Calculated properties

Q: What does PW6B95-D3(BJ)//ωB97X-D3(BJ) give for the reactant complex of the gas-phase abstraction Ir(EtCp)(CO)2 + OH → Ir(cyclo[C(CHCH3)CHCHCHCH])(CO)2 + H2O (doublet) (remark: not checked against measurements)?
A: The enthalpy at 298 K relative to the separated reactants is -66.1 kJ/mol.

Task: estimate the r2SCAN meta-GGA result for Be on Pd's site in amorphous Pd80Si20 (mean over sites) (remark: not checked against measurements; a learned potential made the glass; some hops differ from the host atom's; only 2 sites gave a value; sites were chosen for an easy hop of the host's atom).
Answer: binding energy to a neighbouring Pd vacancy (positive if they attract) -0.13 eV

Task: estimate the HSE06 hybrid DFT result for Mo on the Al site in alpha-alumina [R-3c] (charge 0, spin 3/2, about C3 symmetry, nucleus: O with 3 Al at 1.84 to 2.02 Å and 1 Mo at 2.08 Å, 2.08 Å from the atom with the most spin, mean of 3 alike).
Answer: principal ¹⁷O hyperfine value (smallest in size) -1.24 MHz, principal ¹⁷O hyperfine value (middle in size) 2.52 MHz, principal ¹⁷O hyperfine value (largest in size) -2.96 MHz and core-polarization part of the isotropic ¹⁷O hyperfine coupling 1.20 MHz

Task: estimate the B3LYP-D4/C-PCM result for the intermediate in the aqueous cleavage of the Si-O bond of Si(OSiH3)(CH3)2-OSiH3 (a cluster model of a low-k organosilicate) by H3PO4 with H3O⁺ (3 further explicit waters, etchant at 1 mol/L, its parts already together, associative path; at this point: adduct).
Answer: Si-O distance (bond to the leaving group) 2.078 Å

Task: estimate the ωB97M-V/SMD//B3LYP-D4 result for the aqueous cleavage of the Si-N bond of Si(NHSiH3)2(NH2)-NHSiH3 (a cluster model of silicon nitride) by acid hydrolysis with H3O⁺ (3 further explicit waters, etchant at 1 mol/L, associative path) (remark: this method missed its lab check).
Answer: Gibbs energy of the third intermediate relative to the separated reactants (adduct, 25 °C) -17.6 kJ/mol and Gibbs energy of the fourth intermediate relative to the separated reactants (adduct, 25 °C) -24.2 kJ/mol

Q: What does transition-state theory on ωB97M(2)//PBE0-D3(BJ) give for the gas-phase reaction AlMe2(tBu) → AlHMe2 + Me2C=CH2 (remark: not checked against measurements)?
A: The log10 of the high-pressure rate constant in s⁻¹ (200 °C) is -2.7, the log10 of the high-pressure rate constant in s⁻¹ (300 °C) is 0.0 and the log10 of the high-pressure rate constant in s⁻¹ (400 °C) is 1.9.

Q: What does r2SCAN with HSE06 band edges give for Fe in an interstitial position in ordered In0.25Al0.75P [P-43m] (chemically ordered alloy) (remark: a lower state may be missing; less sure for a partly filled d or f shell; the host's gap may be too narrow)?
A: The transition level above valence band (+2/+1) is 0.75 eV, the transition level below conduction band (+2/+1) is 1.65 eV, the transition level above valence band (+1/0) is 1.65 eV and the transition level below conduction band (+1/0) is 0.75 eV.

Task: estimate the DD-RSH-CAM result for Ta on the Ga site in ordered Ga0.75Al0.25P [P-43m] (chemically ordered alloy).
Answer: distance from the Ta atom to its nearest neighbour, P (charge +2) 2.39 Å, displacement of the Ta atom from the lattice site (charge +2) 0.02 Å, distance from the Ta atom to its nearest neighbour, P (charge +1) 2.41 Å, displacement of the Ta atom from the lattice site (charge +1) 0.01 Å, distance from the Ta atom to its nearest neighbour, P (charge 0) 2.42 Å and displacement of the Ta atom from the lattice site (charge 0) 0.01 Å

Task: estimate the DD-PBE0 on HSE06 geometries result for the Zr–Na complex (Zr_Si–Na_i) in alpha-quartz silica (charge 0, spin 1/2, about C1 symmetry, nucleus: Zr with 4 O at 1.97 to 2.06 Å, part of the defect and with the most spin) (remark: not checked against measurements; this charge is never the stable one).
Answer: quadrupole coupling eQVzz/h of ⁹¹Zr 67.0 MHz

Task: estimate the r2SCAN with HSE06 band edges result for Nb on Zn's site in MgZnO2 [Pmc21] (an ordered alloy, in the growth that favours it most, with chemical potentials relative to the elements of -2.41 eV for Nb and 0 eV for Zn) (remark: the host itself is unstable; the chemical potentials are unsure; an unsure finite-size correction; not checked against measurements).
Answer: formation energy with Fermi level at valence band top (charge +3) -5.71 eV, formation energy with Fermi level at valence band top (charge +2) -3.43 eV and formation energy with Fermi level in mid gap 0.09 eV

Task: estimate the r2SCAN molecular dynamics result for a recoiling B atom in BN (hexagonal BN structure, bonded to 3 N, 192-atom cell at 0 K, at r2SCAN+rVV10's lattice, kicked about 3° off [11-20], 33° from pointing at a bonded neighbour, on a line that passes 0.1 Å from the B atom 2.5 Å ahead) (remark: not checked against measurements).
Answer: energy stored in the relaxed damage (after a recoil of 81 eV) 11.16 eV and energy stored in the relaxed damage (after a recoil of 88.7 eV) 17.05 eV

Q: What does optB86b-vdW on r2SCAN geometries give for Sn diffusion by exchange with a vacancy in tantalum nitride (TaN) [P-62m] (on the Ta sublattice, in a pair with one Ta vacancy) (remark: not checked against measurements; may not be converged with the cell's size)?
A: The solute-vacancy binding energy (positive if they attract) is -0.13 eV.

Task: estimate the binary-encounter-Bethe (BEB) theory on G0W0 levels//ωB97X-D3(BJ) result for gaseous Li(O2CH) (name: (formato)lithium) (remark: not checked against measurements).
Answer: total electron-impact ionization cross section at 100 eV 7.00 Å², total electron-impact ionization cross section at 200 eV 5.87 Å², total electron-impact ionization cross section at 500 eV 3.62 Å² and total electron-impact ionization cross section at 1000 eV 2.24 Å²

Q: What does r2SCAN-D4//ωB97X-D3(BJ) give for the reactant-side complex (gas-phase protolysis, Ti(CH3)Cl3 + H2O2 → Ti(CH3)(OOH)Cl2 + HCl) (spin multiplicity 1) (remark: not checked against measurements)?
A: The enthalpy at 298 K relative to the separated reactants is -40.7 kJ/mol.

Task: estimate the r2SCAN + T-matrix and Boltzmann transport result for Na on C's site in 3C-SiC [F-43m] (charge +2, 1 unpaired electron, Na relaxed off the site, no free-carrier scattering, 1e20 defects/cm³) (remark: this method missed its lab check on dopants that give free carriers; the defect's scattering is probably a little low; leaves out scattering by the defect's spin or reorientation; rough, as an atom is too loosely held to be harmonic).
Answer: lattice thermal conductivity at 300 K (with only the defect's force-constant change) 193 W/(m K)

Q: What does HSE06 on r2SCAN+rVV10 geometries give for a single H-MoTe2 sheet lying on a polar single sheet of CuGaP2Se6 (√3×√3 on 1×1 cells, rotated by 30°, the polar layer strained to fit, the polar layer's dipole away from H-MoTe2, which lies on its side without the Cu) (remark: not checked against measurements; the polarity is only the starting one, as the polar layer doesn't keep both)?
A: The computed band gap is 1.28 eV.